a-InGaZnO<sub>4</sub> (cooling rate 3 K/ps), O atom (bonded to 1 In, 1 Ga and 2 Zn; 2.94 Å from the defect) at an O vacancy (charge 0; the missing O was bonded to 2 Ga and 1 Zn; nearest metals Zn at 1.4 Å, Ga at 1.6 Å, Ga at 2.6 Å, Ga at 3.2 Å and Zn at 3.5 Å)
functional: r²SCAN
remark: such values missed their lab check; a learned potential made the glass
¹⁷O quadrupolar coupling constant C_Q: -2.37 MHz
EFG asymmetry parameter η: 0.85

amorphous In-Ga-Zn oxide (In:Ga:Zn = 2:2:1), O atom (bonded to 1 In and 2 Ga at 1.80 to 2.10 Å), defect-free, quenched sample 3
functional: r²SCAN with semicore states
remark: such values missed their lab check; a learned potential made the glass
¹⁷O quadrupolar coupling constant C_Q: 4.89 MHz

amorphous mixed oxide of indium, gallium and zinc in the atomic proportions 2:1:1, O atom (bonded to 2 In and 2 Ga; to 1 In and 2 Ga without the defect; 3.03 Å from the defect) at interstitial H (charge -1; as a hydroxyl; nearest metals Ga at 2.5 Å, Ga at 2.6 Å, In at 2.8 Å, Ga at 3.1 Å and Ga at 3.1 Å)
functional: r²SCAN
remark: such values missed their lab check; a learned potential made the glass; it may ionize in a larger cell; metals trap two of the electrons, and in HSE06 such forms are almost never as stable as charge +1; includes a lasting rearrangement of the glass
¹⁷O quadrupolar coupling constant C_Q: 3.39 MHz
EFG asymmetry parameter η: 0.70

amorphous mixed oxide of indium, gallium and zinc in the atomic proportions 3:1:1, O atom (bonded to 1 In, 1 Ga and 2 Zn; 3.67 Å from the defect) at an O vacancy holding one H (charge -1; as H on metal; the missing O was bonded to 2 In and 2 Zn; nearest metals Ga at 1.6 Å, In at 1.6 Å, Zn at 2.1 Å, Ga at 3.2 Å and Zn at 3.4 Å)
functional: HSE06 on r²SCAN geometries
remark: such values missed their lab check; a learned potential made the glass; it may ionize in a larger cell; metals trap two of the electrons, and in HSE06 such forms are almost never as stable as charge +1
¹⁷O quadrupolar coupling constant C_Q: -2.65 MHz

a-In-Ga-O (cation ratio In:Ga = 1:1), O atom (bonded to 2 In and 1 Ga; 2.73 Å from the defect) at interstitial H (charge -1; as H on metal; nearest metals In at 1.8 Å, Ga at 2.1 Å, In at 2.3 Å, Ga at 3.3 Å and In at 3.4 Å)
functional: r²SCAN
remark: such values missed their lab check; a learned potential made the glass; usually not the lowest form at this charge
¹⁷O quadrupolar coupling constant C_Q: 5.43 MHz
EFG asymmetry parameter η: 0.41

amorphous In2O3, O atom (bonded to 3 In; 3.23 Å from the defect) at an O vacancy (charge 0; the missing O was bonded to 4 In; nearest metals In at 1.6 Å, In at 1.8 Å, In at 2.4 Å, In at 2.5 Å and In at 3.7 Å)
functional: LAK on r²SCAN geometries
remark: such values missed their lab check; a learned potential made the glass
¹⁷O quadrupolar coupling constant C_Q: 4.98 MHz

amorphous mixed oxide of indium, gallium and zinc in the atomic proportions 4:2:3, O atom (bonded to 3 In and 1 Zn at 2.16 to 2.32 Å), defect-free, melt-quenched sample 5
functional: r²SCAN
remark: such values missed their lab check; a learned potential made the glass
¹⁷O quadrupolar coupling constant C_Q: 3.71 MHz
EFG asymmetry parameter η: 0.67

a-Ga-Zn-O (cation ratio Ga:Zn = 1:1), O atom (neighbours Ga at 1.91 Å (which has 4 O), Ga at 1.91 Å (4 O), Zn at 2.01 Å (3 O), Zn at 2.14 Å (4 O); 2.68 Å from the defect) at an O vacancy holding one H (charge +1; as H on metal; the missing O was bonded to 1 Ga and 3 Zn; nearest metals Zn at 1.7 Å, Zn at 1.8 Å, Zn at 2.6 Å, Ga at 3.2 Å and Ga at 3.2 Å)
functional: HSE06 on r²SCAN geometries
remark: such values missed their lab check; a learned potential made the glass; includes a lasting rearrangement of the glass
¹⁷O quadrupolar coupling constant C_Q: 2.69 MHz
EFG asymmetry parameter η: 0.87

a-In-Ga-O (cation ratio In:Ga = 2:1), O atom (bonded to 4 In; 2.98 Å from the defect) at interstitial H (charge -1; as H on metal; nearest metals In at 1.9 Å, In at 2.0 Å, In at 2.4 Å, Ga at 2.7 Å and Ga at 3.2 Å)
functional: LAK on r²SCAN geometries
remark: such values missed their lab check; a learned potential made the glass; usually not the lowest form at this charge
¹⁷O quadrupolar coupling constant C_Q: 2.77 MHz

amorphous mixed oxide of indium, gallium and zinc in the atomic proportions 5:1:3, O atom (bonded to 2 In, 1 Ga and 1 Zn at 1.90 to 2.30 Å), defect-free, melt-quenched sample 3
functional: r²SCAN
remark: such values missed their lab check; a learned potential made the glass
¹⁷O quadrupolar coupling constant C_Q: 2.07 MHz
EFG asymmetry parameter η: 0.79

amorphous mixed oxide of indium, gallium and zinc in the atomic proportions 1:1:2, O atom (bonded to 1 In and 3 Zn at 1.90 to 2.07 Å), defect-free, melt-quenched sample 4
functional: r²SCAN with semicore states
remark: such values missed their lab check; a learned potential made the glass
¹⁷O quadrupolar coupling constant C_Q: -3.50 MHz

amorphous mixed oxide of indium, gallium and zinc in the atomic proportions 1:3:2, O atom (bonded to 2 Ga and 1 Zn; 3.15 Å from the defect) at an O vacancy holding one H (charge +1; as H on metal; the missing O was bonded to 1 In, 1 Ga and 1 Zn; nearest metals Zn at 1.8 Å, In at 2.2 Å, Ga at 2.7 Å, Zn at 3.3 Å and Zn at 3.7 Å)
functional: LAK on r²SCAN geometries
remark: such values missed their lab check; a learned potential made the glass
¹⁷O quadrupolar coupling constant C_Q: 5.11 MHz